Simulation summary

[r²SCAN] a-InGaZnO₄ (cooling rate 3 K/ps), In atom (bonded to 5 O; 2.60 Å from the defect) at an O vacancy holding one H (charge -1; as H on metal; the missing O was bonded to 1 In, 1 Ga and 1 Zn; nearest metals Ga at 1.6 Å, In at 1.9 Å, Zn at 1.9 Å, Ga at 3.2 Å and In at 3.5 Å) (remark: not checked against measurements; a learned potential made the glass; metals trap two of the electrons, and in HSE06 such forms are almost never as stable as charge +1; includes a lasting rearrangement of the glass; without the cell's charged background, about 0.2 eV higher per unit of positive charge; with the core hole its sign may differ): initial-state ΔBE(In 1s) vs. the In mean in the defect-free film = -0.37 eV, initial-state indium 1s core-electron binding energy minus that of the same atom without the defect = 0.15 eV
[rev-vdW-DF2] decomposition of HCOOH* to HCOO* + H* over Ir(211) in the presence of coadsorbed cyclopentadienyl (Cp) at 1.6 nm⁻², periodic surface cell of 1.82 square nanometres (remark: this method missed its lab check on clean surfaces' barriers; any barrier to entering the layer is left out): E_TS relative to the gas-phase reactant = -0.92 eV
[r²SCAN] amorphous SrTiO₃ with one added Ru atom, q = +2 e, averaged over the simulation cells (remark: not checked against measurements; a learned potential made the glass; a lower path may be missing): activation barrier for moving 10 Å from the ground-state site = 3.02 eV
[LAK on r2SCAN geometries] amorphous In-Ga-Zn oxide (In:Ga:Zn = 1:3:2), O atom (bonded to 2 Ga and 1 Zn; 2.55 Å from the defect) (the higher in coupling of 2 such) at interstitial H (charge -1; as H on metal; nearest metals Ga at 1.8 Å, In at 2.1 Å, Ga at 2.5 Å, Zn at 2.6 Å and Ga at 2.6 Å) (remark: such values missed their lab check; a learned potential made the glass; usually not the lowest form at this charge): C_Q (e²qQ/h) of ¹⁷O = 5.41 MHz
[ωB97M-V/C-PCM//B3LYP-D4] aqueous cleavage of the Si-O bond of Si(OH)F2-OH by F⁻ with NH4⁺, 3 additional explicit water molecules, 1 M preassociated etchant, associative pathway (remark: this method missed its lab check): ΔG‡ at 25 °C (maximum rise in G from the reactants or any prior minimum) = 54.3 kJ/mol, per-bond log10 TST rate (rate in s⁻¹) for 1 M preassociated etchant at T = 25 °C = 3.3
[RPBE] a single V adatom on Hf(0001) (remark: the same calculation in r2SCAN+rVV10 missed its lab check on barriers; the slab's magnetism may be an artefact): ΔE_hop, easy direction = 0.034 eV
[RPBE-D3(0) on r2SCAN+rVV10 geometries] single NO molecule on freestanding graphene with a pore formed by removing one six-carbon ring and substituting O for the 6 edge atoms, in its physisorption well on the way out: total magnetic moment μ_tot (spin contribution) = 1 Bohr magnetons
[r²SCAN] a-InGaO (In:Ga = 3:1), O atom (bonded to 2 In and 1 Ga; 3.65 Å from the defect) at an O vacancy (charge 0; the missing O was bonded to 4 In; nearest metals In at 1.7 Å, In at 2.2 Å, In at 2.4 Å, In at 2.8 Å and In at 3.3 Å) (remark: not checked against measurements; a learned potential made the glass; it may ionize in a larger cell; with the core hole its sign may differ): initial-state ΔBE(O 1s) vs. the O mean in the defect-free film = -0.27 eV, initial-state oxygen 1s core-electron binding energy minus that of the same atom without the defect = 0.04 eV
[DD-PBE0 on r2SCAN geometries] extra Rh atom in amorphous SiOₓ with x = 1.5, charge state q = 0, lowest-energy site per supercell, averaged over supercells (remark: not checked against measurements; the glass is a bond-switching model; the glass settled further in some cells): solution energy with a gas-phase Rh atom as reference = -2.46 eV
[rev-vdW-DF2//r2SCAN+rVV10] hydroxylated monoclinic HfO2(-111), with 2.3 terminal OH and 2.3 bridging OH per nm², reaction O-H* + SiH(NMe2)3 → O-SiH(NMe2)2* + HNMe2 (first ligand exchange), 1.31 nm² cell (remark: not checked against measurements; includes a rearrangement after desorption; other bonds change too; the by-product is still bonded): desorption energy of the gaseous byproduct = -0.22 eV
[RPBE//rev-vdW-DF2] reaction ScCp2Cl(g) + 1/2 Si2H6(g) → ScSi(s) + 2 CpH(g) + HCl(g) (remark: this method missed its lab check, putting depositions too far uphill): electronic reaction energy ΔE_r = 2.17 eV, Gibbs free energy change at 200 °C for gaseous reactants and products each at 1 bar = 1.26 eV, Gibbs free energy change at 300 °C for gaseous reactants and products each at 1 bar = 1.07 eV, Gibbs free energy change at 400 °C for gaseous reactants and products each at 1 bar = 0.88 eV
[PW6B95-D3(BJ)//ωB97X-D3(BJ)] gas-phase reaction of InCl₃ with Al(N(CH₃)₂)3 giving In(N(CH₃)₂)Cl₂ and Al(N(CH₃)₂)2Cl by ligand exchange (remark: not checked against measurements): enthalpy change from reactants to products at 298 K = 7.8 kJ/mol
[r2SCAN+rVV10//rev-vdW-DF2] decomposition of surface-bound CH₃CH(CH₃)OH to surface-bound CH₃C(CH₃)OH and H on Rh(111) with 3.0 coadsorbed CH₂CHCH₂ per nm², periodic surface cell of 1.01 square nanometres (remark: the same calculation in rev-vdW-DF2 missed its lab check on clean surfaces' barriers; the slab's lower magnetic state isn't used): E_a from the adsorbed reactant = 0.96 eV, E_TS relative to the gas-phase reactant = 0.16 eV
[PBEsol ΔSCF on r2SCAN+rVV10 geometries] clean TiN(100), Si atom (in CH3Cl2Si; bonded to C and 2 Cl, and to Ti of the surface) of reacted SiMeCl3 (split into CH3Cl2Si (on Ti) and Cl (on Ti)), areal coverage of 0.86 per square nanometer (remark: its lab check passed, but had no case like this; other products may be lower): Si 2p3/2 binding energy (referenced to the Fermi level, calibrated to one measured line) = 101.17 eV
[ωB97X-D3(BJ)] the gas-phase ligand exchange TaH3Cp2 + AlCl3 → TaH3CpCl + AlCpCl2: d(Ta-C) for the reacting bond of reactant 1 = 2.38 angstrom, Ta-C Mayer BO (reacting bond, reactant 1) = 2.00, Ta partial charge in the first reactant (Hirshfeld scheme) = 0.25 e, separation between the Al and Cl atoms of the second reactant's reacting bond = 2.07 angstrom, BO_Mayer(Al–Cl) of the reacting bond in reactant 2 = 1.27, Hirshfeld partial charge on the Al atom of the second reactant = 0.54 e
[r²SCAN] cubic niobium nitride (Fm-3m, No. 225), stretched along [221], otherwise unconstrained (remark: in r2SCAN the structure is unstable, or nearly so, even before it's strained): volume strain ε_V in tension at ε = 1% = 0.2 %, volume strain ε_V in tension at ε = 2.5% = 0.6 %, volume strain ε_V in tension at ε = 5% = 1.1 %, volume strain ε_V in tension at ε = 6.2% = 1.4 %, volume strain ε_V in tension at ε = 7.5% = 1.6 %, volume strain ε_V in tension at ε = 8.1% = 1.6 %
[r²SCAN] cubic RuTi (Pm-3m, No. 221), vacancy-assisted Nb migration, Ru-site substitutional–vacancy pair, vacancy also on the Ru site (remark: not checked against measurements; a structure wasn't relaxed in its final electronic state; an upper bound; activation energies built on it missed their lab check): migration energy for three-dimensional diffusion = 4.06 eV, highest saddle-point energy for solute jumps, relative to the most stable solute–vacancy pair = 2.35 eV
[ωB97M-V/C-PCM//B3LYP-D4] Si–N bond cleavage in Si(CH₂SiH₃)(OH)₂-NHSiH₃ (SiCN cluster model) by OH⁻ and N(CH₃)₄⁺ in aqueous solution, 3 additional explicit water molecules, 1 M preassociated etchant, associative pathway (remark: this method missed its lab check; ωB97M-V's Si-N barriers are far below those from measured etch rates): ΔG‡ at 25 °C (maximum rise in G from the reactants or any prior minimum) = 77.3 kJ/mol, per-bond log10 TST rate (rate in s⁻¹) for 1 M preassociated etchant at T = 25 °C = -0.7
[PBEsol on rescaled r2SCAN geometries] Al (Fm-3m), Co-N pair (Co on Al's site and interstitial N), 108-site supercell, 3.46 Å apart, sharing 2 host neighbours, N beside 4 Al (remark: not checked against measurements; may not be converged with the k-mesh): binding energy of the complex (positive if association is favoured) = -0.016 eV
[harmonic transition-state theory on optB88-vdW//rev-vdW-DF2] dissociation of adsorbed SiH₃N(CH₃)₂ into adsorbed SiH₂N(CH₃)₂ and H on the Br-covered, Si-terminated TaSi₂(10-12) surface (7.9 Br nm⁻²), periodic surface cell of 1.53 square nanometres (remark: the same calculation in rev-vdW-DF2 missed its lab check on clean surfaces' barriers; the layer has a lower arrangement that the search missed; the surface itself rearranges; the layer rearranges into a higher form than its reference, and a lower one may exist; may include a further rebuilding of the surface; may be too fast, as any rise to the separated fragments isn't counted): log10 of the probability of reaction per impinging gas molecule at 300 °C, provided the layer does not block it = -14.0
[DD-PBE0 on HSE06 geometries] c-boron nitride, N-on-B antisite defect, charge -1, spin 1/2, about Cs symmetry, nucleus: B with 4 N at 1.48 to 1.58 Å, 1.48 Å from the atom with the most spin, mean of 2 alike: isotropic ¹¹B hyperfine coupling constant = -13.3 MHz, A_dip(¹¹B) (A∥ = A_iso + 2A_dip) = 2.11 MHz, ¹¹B nuclear quadrupole coupling eQV_zz/h = -0.80 MHz, spin-up minus spin-down electron count in the atom's Voronoi cell = 0.002 electrons
[r2SCAN+rVV10] polar Pca2₁ HfO₂ containing Mg on 6.25% of cation sites together with compensating O-site vacancies on 3.12% of O sites, ε_biax = -2%, (001) film, one Hf₃₀Mg₂O₆₂ SQS, monodomain, axes: 1 long, 3 along P (P = 0 in fluorite) (remark: not checked against measurements): piezoelectric charge constant d33,f of a clamped film, perpendicular to the film plane = -0.14 pm/V
[optB88-vdW//rev-vdW-DF2] dissociation of adsorbed CH₃N(CH₃)CH₂CH₂ into adsorbed N(CH₃)₂ and C₂H₄ on the Al-terminated Ni₂Al₃(10-11) surface (remark: the same calculation in rev-vdW-DF2 missed its lab check): E_a from the adsorbed reactant = 1.17 eV
[r²SCAN] hexagonal lanthanum oxide, Ca–vacancy pair moving on the La sublattice, path: the lowest for long-range travel within one plane, charge -4 (remark: the pair may not be bound; a rival form or path lies close; not checked against measurements): ΔV_m (> 0 if the migration barrier rises under compression) = 10.2 Å³, slope of migration energy vs. tensile biaxial strain in the (001) plane = -88 meV/%, smallest signed change in migration barrier per unit tensile strain over all orientations, uniaxial stress along [100] = -102 meV/%, highest change in migration barrier per unit tensile strain over all orientations, uniaxial stress along [100] = 135 meV/%
[transition-state theory on r2SCAN+rVV10] otherwise clean InP(110), reaction Ga(C2H5)2* → GaC2H5* + H* + C2H4(g) (β-hydride elimination; the group's β H atom goes to a surface In atom that is bonded to its site) at two bonded surface atoms (In-H and P-Ga(C2H5)2), 1.47 nm² cell (remark: not checked against measurements; the products lie above the transition state): common logarithm of the rate constant in s⁻¹ for going from the path's initial state over the barrier at 400 °C = 0.9, common logarithm of the rate constant in s⁻¹ for going from the path's initial state over the barrier at 550 °C = 3.2, common logarithm of the rate constant in s⁻¹ for going from the path's initial state over the barrier at 700 °C = 4.7
[GGA-PBEsol] single zinc adatom at an A-type step, with its square microfacet, on Pd(111): distance to the closest Pd atom at the foot of the step = 2.49 angstrom, Bader charge at the foot of the step = 0.43 e, absolute Hirshfeld spin moment at the foot of the step = 0.00 Bohr magnetons
[PBEsol on HSE06 geometries] HfSiO4 (I41/amd), Al on Si's site next to a vacancy of O, charge 0, spin 1/2, about Cs symmetry, nucleus: Hf with 7 O at 2.05 to 2.24 Å, 3.64 Å from the atom with the most spin: spin-up minus spin-down electron count in the atom's Voronoi cell = 0.166 electrons
[B2GP-PLYP-D3(BJ)//ωB97X-D3(BJ)] gas-phase dissociative electron capture by PdF(CF3COCHCOCF3) yielding CF3COCHCOCF3⁻ and neutral PdF, hfac: hexafluoroacetylacetonato (remark: not checked against measurements): thermodynamic threshold energy at 0 K = -1.20 eV
[harmonic transition-state theory on optB88-vdW//rev-vdW-DF2] reaction CoCp(CO)2* → Co(cyclo[CCHCHCHCH])(CO)2* + H* on Co/Si-terminated CoSi(100) precovered with 20.5 Co per nm², periodic surface cell of 1.56 square nanometres (remark: the same calculation in rev-vdW-DF2 missed its lab check on clean surfaces' barriers; may be too fast, as any rise to the separated fragments isn't counted): log₁₀ of the surface reaction probability per collision from the gas phase at 300 °C = 0.0
[GGA-PBEsol] titanium-doped, cation-deficient Zn₀.₆₇Mg₀.₃₃O, hexagonal BN-like polymorph with planarity enforced, 4.17% dopant and 4.17% compensating vacancies on cation sites, stress-free, Zn₂₈Mg₁₆Ti₂O₄₈ SQS supercell, one configuration (remark: not checked against measurements): a = 3.440 angstrom, c lattice parameter = 4.371 angstrom
[RPBE//rev-vdW-DF2] reaction N2H4* → 2 NH2* on Ru(0001) precovered with 1.3 chd per nm², 1.59 nm² cell, chd: 1,3-cyclohexadiene (remark: the search may have missed a lower arrangement of the layer): E_a from the adsorbed reactant = 0.37 eV, reverse barrier height, E_b,rev, from products at infinite separation on the surface = 2.03 eV
[PBEsol + non-self-consistent spin-orbit coupling on rescaled r2SCAN geometries] cubic tantalum nitride (Fm-3m, No. 225) (remark: not checked against measurements): bulk Sharvin conductance per unit area in the [10-1] direction at 300 K = 1.58 ×10¹⁵ S/m²